Task: estimate the GFN1-xTB (tight binding) result for NbMo₃S₈ [Pmm2, orthorhombic] (remark: doubtful: it relaxed to a cell whose proportions differ from the given one's by over 8%).
Answer: mean density of states in a window of roughly ±0.4 eV centred on EF 0.314 states/eV per atom

Task: estimate the GGA-PBE result for beta-NaFeO2-type ZnGeN₂.
Answer: computed minimum vertical band gap 1.698 eV
When it is measured, the band gap is 3.2 eV.

Q: What does GGA-PBEsol give for a (110)-oriented CoAuAgGa surface [P4mm, tetragonal] (6.1 Å thin film)?
A: The ⟨dNN⟩ is 2.505 Å, the slab thickness d between the centres of the outermost atoms is 4.519 Å and the minimum nearest-neighbour distance is 2.301 Å.

Task: estimate the WC result for a (110)-oriented NbC surface [F4̄3m, cubic] (10.2 Å thin film) (remark: doubtful: it includes the strain energy of another functional's geometry).
Answer: surface energy σ 2.20 J/m²
Experimentally, NbC (Fm-3m) has a mean surface energy of 2.35 J/m².

Task: estimate the GGA-PBEsol result for a neutral vacancy on the Br sublattice in a sheet of BaBrI (36-atom supercell).
Answer: net spin magnetic moment per cell 1 μ_B and maximum local spin moment 0.023 μ_B

Task: estimate the GGA-PBE result for the (11-20) surface of La2SSe2 [P-6m2] (9.3 Å film).
Answer: ⟨dNN⟩ 2.829 Å, slab thickness d between the centres of the outermost atoms 7.448 Å and minimum nearest-neighbour distance 2.627 Å

Task: estimate the HSE06@PBE result for a (110)-oriented tetragonal SiS₂ surface (8.0 Å thin film).
Answer: computed band gap 3.47 eV

Q: What does HSE03 give for a (110) film of ZnCdO2 (about 9 Å thick ({100} on the underlying cubic axes), with Ca for the outermost Cd)?
A: The computed band gap is 1.40 eV.

Q: What does WC give for a (101)-oriented ThCr2Si2-type SrCo₂P₂ surface (7.1 Å thin film)?
A: The electron work function is 3.93 eV.

Task: estimate the GGA-PBEsol result for a (100)-oriented BaSrBi surface [I4/mmm, tetragonal] (10.2 Å thin film).
Answer: surface energy σ 0.38 J/m²

Q: What does GGA-PBE give for Pd₂GeSi [P4/mmm, tetragonal]?
A: The formation energy is -0.29 eV atom⁻¹.

Task: estimate the PET-OMat-S (machine-learned potential) result for MnFeP2 [Pmn21].
Answer: formation energy -0.63 eV atom⁻¹

Q: What does GGA-PBEsol give for a neutral Ru vacancy in RuRh [R-3m] (32-atom cell)?
A: The mean density of states in a window of roughly ±0.4 eV centred on EF is 1.114 states/eV per atom.

Task: estimate the GGA-PBE result for an atomically thin sheet of CdI2-type HfS₂ (2 monolayers).
Answer: hole effective mass (harmonic mean over directions) 0.259 m_0

Task: estimate the GGA-PBEsol result for substitutional Si on the P site in InGa₂PAs₂ [Cm, monoclinic] (1 of 5 replaced) (remark: doubtful).
Answer: substitutional energy 1.51 eV

Task: estimate the revPBE result for a film, in (001) orientation, of CdO (t ≈ 7 Å, outermost Cd atoms replaced with Mg).
Answer: computed minimum vertical band gap 2.387 eV

Q: What does RPBE give for InGaPSb [R3m, rhombohedral]?
A: The mean density of states in a window of roughly ±0.2 eV centred on EF is 0.128 states/eV per atom.

Task: estimate the GGA-PBEsol result for a neutral Si vacancy in jadeite (NaAlSi2O6) [C2/c] (40-atom cell).
Answer: average nearest-neighbor outward relaxation at the defect site 0.042 Å and largest displacement of a host atom 0.277 Å

Q: What does GGA-PBEsol give for a neutral Al-on-C antisite (6-fold site) in rhombohedral Al₄C₃ ((0001) biaxial strain ε = -1.5%, 28-atom cell, C-rich limit)?
A: The defect formation enthalpy ΔHf is 5.51 eV.

Task: estimate the revPBE result for the (001) surface of W4GaS8 [F-43m] (14.7 Å film).
Answer: electron work function 4.59 eV

Q: What does MACE-MPA-0+D3(BJ) (machine-learned potential) give for a neutral vacancy on the Sb sublattice (site 3 of 3) in BiSb₃Te₆ [P1, triclinic] (30-atom cell, μi = μi(pure element))?
A: The defect formation enthalpy ΔHf is 1.03 eV.

Q: What does MS2 give for the (010) surface of Pb5SnSe6 [C2/m] (19.3 Å film)?
A: The electron work function is 4.09 eV.

Task: estimate the GGA-PBE result for a (110)-oriented SnGeO₄ surface [I4₁md, tetragonal] (9.4 Å thin film).
Answer: surface energy σ 0.81 J/m²

Q: What does GGA-PBEsol give for a (101̄0)-oriented 2H-SiC surface (H-terminated 5.3 Å slab)?
A: The surface energy γ relative to the bulk crystal and gas-phase H₂ is 0.009 J/m².